Calculations on RbMg4As3 (P4/mmm) with HSE06 yield a density ρ of 3.213 g/cm^3, an average distance from each atom to its closest neighbor of 2.791 Å, an a-axis lattice constant of 4.457 Å, a lattice constant c of 10.60 Å and a mean first-shell distance ⟨R⟩ for the As site of 2.702 Å.
Calculations on Y$_3$LuS$_4$Te$_2$ (P$\bar{1}$, #2) (P-1 order with 43% unlike pairs) with r2SCAN yield a density ρ of 4.601 g/cm^3, an average distance from each atom to its closest neighbor of 2.768 Å, an a-axis lattice constant of 7.504 Å, a lattice parameter b of 8.340 Å and a lattice constant c of 10.64 Å.